Simulation summary

- BaAl2NbO6 (space group R32): MACE-MPA-0 (machine-learned potential) (remark: without LO-TO splitting) highest Γ-point phonon frequency 768 1/cm
- PbGe2Se3 (space group Immm): MACE-MPA-0 (machine-learned potential) volume per atom 25.2 Å^3/atom